DFT results

Calculations on IrO(chd) adsorbed on Ir(111) (chd: 1,3-cyclohexadiene) with rev-vdW-DF2 yield a nearest-neighbour distance from adsorbate Ir to surface Ir of 2.46 Å, a d(C_ads–Ir_surf), shortest of 2.15 Å, a d(O_ads–Ir_surf), shortest of 2.05 Å, a maximum C-C bond length within the adsorbate of 1.53 Å, an Ir-C bond length of the adsorbed species of 2.04 Å and an Ir-O bond length of the adsorbed species of 1.84 Å.
With rev-vdW-DF2, we obtain for IrF3 adsorbed on the Al/Ir-terminated IrAl(110) surface a nearest-neighbour distance from adsorbate Ir to surface Ir of 2.56 Å, a d(Ir_ads–Al_surf), shortest of 2.84 Å, a d(F_ads–Al_surf), shortest of 1.82 Å and a r_max(Ir–F), adsorbate-internal bonds of 2.03 Å.